Simulation summary

Crystal; Case; Theory; Remark; Result
amorphous oxide of In and Ga in the atomic ratio 1:5; "O atom (bonded to 3 Ga; 2.53 Å from the defect) at an O vacancy holding one H (charge -1; as H on metal; the missing O was bonded to 3 Ga; nearest metals Ga at 1.6 Å, Ga at 1.8 Å, Ga at 2.5 Å, Ga at 3.4 Å and Ga at 3.6 Å)"; LAK on r2SCAN geometries; "such values missed their lab check; a learned potential made the glass; metals trap two of the electrons, and in HSE06 such forms are almost never as stable as charge +1"; nuclear quadrupole coupling constant C_Q of ¹⁷O 5.35 MHz
NO adsorbate on Ru(0001) with an existing adlayer of 1.9 C5H4Me per nm²; 1.59 nm² of surface per periodic cell; RPBE//rev-vdW-DF2; "the same calculation in rev-vdW-DF2 missed its lab check on clean surfaces; the clean surface's cell may differ in width"; change in adsorption energy relative to the clean surface (positive = weaker binding) -0.05 eV
amorphous oxide with a metal composition of In:Ga:Zn = 10:1:1; "16 non-hydroxyl O atoms (those within 4 Å of the defect) at an O vacancy holding two H (charge +2; as one H on metal and a hydroxyl; the missing O was bonded to 2 Ga and 1 Zn; nearest metals Ga at 1.8 Å, Zn at 1.9 Å, Ga at 2.8 Å, Ga at 3.2 Å and In at 3.5 Å)"; r²SCAN; "not checked against measurements; a learned potential made the glass; without the cell's charged background, about 0.2 eV higher per unit of positive charge"; mean O 1s binding energy shift in the initial-state approximation, relative to the same atoms without the defect 0.04 eV
zinc blende GaN with Zn on 12.5% of the cation sites and W on 4.17% of the cation sites; stress-free, one quasi-random Ga40Zn6W2N48 cell; GGA-PBEsol; not checked against measurements; unit-cell parameter a 4.524 angstrom
wurtzite gallium nitride; Ga-site Li complexed with Ga-site In, charge 0, spin 1, about C1 symmetry, nucleus: Ga with 4 N at 1.91 to 1.96 Å, 1.96 Å from the atom with the most spin; DD-PBE0 on HSE06 geometries; -; "⁶⁹Ga quadrupole coupling constant 16.0 MHz; ∫(ρ↑ − ρ↓) dV over the atom's Voronoi cell -0.004 electrons"
gaseous PtH(CH3)3(CO)2; -; ωB97X-D3(BJ); -; μ 1.36 D
amorphous oxide of Ga and Zn in the atomic ratio 1:1; "Ga atom (bonded to 4 O; 3.43 Å from the defect) at interstitial H (charge -1; as a hydroxyl; nearest metals Zn at 2.4 Å, Zn at 2.4 Å, Zn at 2.5 Å, Zn at 2.6 Å and Ga at 2.7 Å)"; r²SCAN; "such values missed their lab check; a learned potential made the glass; metals trap two of the electrons; includes a lasting rearrangement of the glass"; "NQCC C_Q for Ga-71 34.5 MHz; EFG asymmetry parameter η 0.26"
amorphous oxide with a metal composition of In:Ga:Zn = 3:1:1; "H atom (of a hydroxyl; nearest O at 0.969 and 2.46 Å; its O has Ga at 2.16 Å (which has 5 O), In at 2.20 Å (6 O), In at 2.20 Å (6 O); H at 2.05 Å) at an O vacancy holding two H (charge +2; as one H on metal and a hydroxyl; the missing O was bonded to 4 In; nearest metals In at 2.1 Å, In at 2.5 Å, In at 2.6 Å, In at 3.1 Å and In at 3.7 Å)"; LAK on r2SCAN geometries; "such values missed their lab check, which had only other elements; a learned potential made the glass"; "C_Q (e²qQ/h) of ²H 0.286 MHz; EFG asymmetry parameter η 0.03"
amorphous TiSi2O6 network; one Ne atom, energetically preferred site in one glass model, centered 3.03 Å from the nearest atom of the unperturbed network, closest approach Ne–O at 3.03 Å, guest at rest; r2SCAN+rVV10; a learned potential made the glass; "Ne Bader charge -0.01 e; maximum atomic displacement of the glass 0.03 angstrom; glass strain energy 0.00 eV"
HCl-mediated In–O bond scission in the In2O3 model cluster InCl2(H2O)-OIn(OH)2(H2O) in water; 1 M pre-complexed etchant, +3 explicit H2O, new metal-ligand bond forms first; PBE0-D3(BJ)/SMD//B3LYP-D4; "this method missed its lab check; includes the metal's uptake of water; the metal may hold too few waters; forms with a further bridge, which can be much lower, were left out"; "ΔG_RC relative to isolated reactants (T = 25 °C) -59.3 kJ/mol; G_rel of the 1st TS (forming In–Cl bond, 25 °C, zero at separated reactants) -47.3 kJ/mol; ΔG of the intermediate vs. separated reactants (bond intact, new ligand other than H2O on the metal, 25 °C) -78.0 kJ/mol; Gibbs free energy change ΔG on going from the separated reactants to the second TS (In–O scission) at 25 °C -44.9 kJ/mol; relative free energy of the product complex (PC) at 25 °C, with the sum of the isolated reactants set to zero -53.1 kJ/mol"
gaseous TaH2F3; name: trifluorodihydridotantalum; binary-encounter-Bethe (BEB) theory on G0W0 levels//ωB97X-D3(BJ); not checked against measurements; "peak electron-impact TICS 8.36 Å²; electron ionization (EI) cross-section peak energy 100 eV"
Si(110) surface with each topmost Si atom bonded to one H atom; etch step (*Si)(*SiH)2SiI + HI(g) → (*Si)(*SiH)SiI2 + *SiH2 (HI breaking the Si-Si chain bond), computational cell spanning 1.25 nm² in the surface plane; r2SCAN+rVV10; -; "length of the new silicon–iodine bond in the reaction product 2.78 angstrom; length of the new silicon–hydrogen bond in the reaction product 1.56 angstrom"